Calculated properties

| formula | case | functional | remark | lowest-energy charge state with the Fermi level at the Al₀.₂₅Ga₀.₇₅N valence band edge [e] | charge state with the lowest formation energy for E_F at the CBM of Al₀.₂₅Ga₀.₇₅N [e] |
|---|---|---|---|---|---|
| near-interface Ga dangling bond (three N neighbours) with an extra O, Al₂O₃ on Al₀.₂₅Ga₀.₇₅N(0001) | Al₂O₃/Al₀.₂₅Ga₀.₇₅N interface 1, gallium-polar (0001) orientation of the Al₀.₂₅Ga₀.₇₅N, 0.8 Å into the Al₀.₂₅Ga₀.₇₅N | HISS | one site in one model; shallow levels aren't counted; a lower structure may be missing; the passivant also bonds to other atoms | 1 | -1 |